DFT results

Compound & Symmetry & Functional & Remark & Formation energy [eV per atom] \\
\hline
RbZn4P2Bi & R-3m & hybrid DFT (HSE06) & - & -0.25 \\
GaZnSr & Imm2, #44 & DFT (r2SCAN) & - & -0.43 \\
Pd₃Rb₂Se₄ & Fmmm, #69 & rMS-RPBEl & - & -0.73 \\
ordered Mg₀.₅Hg₀.₅S & C2/m, #12 & DFT (PBEsol) & - & -0.76 \\
KGeAs & P6₃mc, #186 & DFT (r2SCAN) & - & -0.40 \\
MgCa₅SSe₅ & Cm, #8 & DFT (r2SCAN) & - & -2.18 \\
AlNaSe₂ & P3̄m1, #164 & DFT (PBEsol) & - & -1.01 \\
AlNi₂Fe₂ & R3̄m, #166 & DFT (PBEsol) & - & -0.21 \\
Ga₅InBP₇ & R3m, #160 & PET-OMAD-S (machine-learned potential) & - & -0.24 \\
TaMo₂TiSi₄ & Pmm2, #25 & DFT (LDA) & doubtful: it includes the strain energy of another functional's geometry & -0.38 \\
Ga4Al3NAs6 & R3m & DFT (PBEsol) & - & -0.29 \\
Sr2SCl2 & P-3m1 & RPA@r2SCAN & - & -2.68 \\
Zr4CB3 & P2/m & DFT (r2SCAN) & - & -0.57 \\
Sn₃CuLa & I4mm, #107 & PET-OMAD-S (machine-learned potential) & doubtful: it relaxed to a cell whose proportions differ from the given one's by over 8% & -0.39 \\
ordered Cs₀.₅K₀.₅Br & Fm3̄m, #225 & DFT (PBEsol) & - & -1.83 \\
In₆AgPt & P6̄m2, #187 & MS0 & - & 0.01 \\